Task: estimate the HSE result for NaTl₂TaSe₄ [I4̄2m, No. 121].
Answer: calculated minimum direct band gap 2.502 eV and hole conductivity effective mass (directional harmonic mean) 0.453 m0

Q: What does r2SCAN+rVV10 give for C₃H₉ClSi [P2₁/m, No. 11] (0.5 GPa)?
A: The calculated minimum direct band gap is 6.508 eV.

In experiments on Li4SnS4 (orthorhombic, Pnma), the band gap is 3.54 eV.
Q: What does HSE give for lithium orthothiostannate [I4̄2m, No. 121]?
A: The calculated minimum direct band gap is 3.911 eV and the hole conductivity effective mass (directional harmonic mean) is 0.836 m0.

Q: What does GGA-PBEsol give for zircon-type hafnium orthosilicate (uniaxially strained by -1% along [001])?
A: The calculated minimum direct band gap is 5.644 eV.

Q: What does M06-HF give for Cu₄InGaAl₂S₈ [Amm2, No. 38]?
A: The calculated minimum direct band gap is 7.840 eV and the median of the optical transition energies is 13.44 eV.

Q: What does MVS give for AlIn₂Se₃ [P1, No. 1] (+3.6% strain along [010], no Poisson relaxation)?
A: The calculated minimum direct band gap is 1.990 eV.

Task: estimate the B3LYP result for Ag2SiO3 [P212121] (+1.5% biaxial strain in the (001) plane).
Answer: calculated minimum direct band gap 2.471 eV

Q: What does HSE give for BaSiSb₂O₈ [C2/m, No. 12]?
A: The calculated minimum direct band gap is 3.981 eV.